Task: estimate the MACE-MPA-0 (machine-learned potential) result for the (11-20) surface of InAlO3 in R3m (11.5 Å film).
Answer: surface energy per unit area 1.10 J/m^2

Task: estimate the SevenNet-0 (machine-learned potential) result for a (001) slab of Re$_{2}$SiGe in P2$_{1}$, #4 (9.7 Å film).
Answer: surface energy per unit area 1.52 J/m^2

Q: What does DFT-PBE give for a (10$\bar{1}$0) slab of Mo$_{2}$N in P6$_{3}$/mmc, #194 (9.9 Å film)?
A: The surface energy per unit area is 2.60 J/m^2.

Q: What does PET-MAD-S 1.6 (machine-learned potential) give for a (11$\bar{2}$0) slab of PbSiC$_{2}$ in R3m, #160 (10.2 Å film)?
A: The surface energy per unit area is 1.04 J/m^2.

Q: What does PET-OMAD-S (machine-learned potential) give for the (001) surface of monoclinic GaAlO3 in C2/m (22.0 Å film)?
A: The surface energy per unit area is 2.09 J/m^2.

Q: What does DFT-r2SCAN give for a (11$\bar{2}$0) slab of anti-CdCl2-type Cs$_{2}$O (4.1 Å film)?
A: The surface energy per unit area is 0.16 J/m^2.

Q: What does MACE-MPA-0 (machine-learned potential) give for a (100) slab of NbWSi$_{4}$ in Cmmm, #65 (9.1 Å film)?
A: The surface energy per unit area is 1.84 J/m^2.

Task: estimate the DFT-r2SCAN result for a (100) slab of Ge$_{3}$Si$_{2}$C in Imm2, #44 (7.3 Å film).
Answer: surface energy per unit area 1.24 J/m^2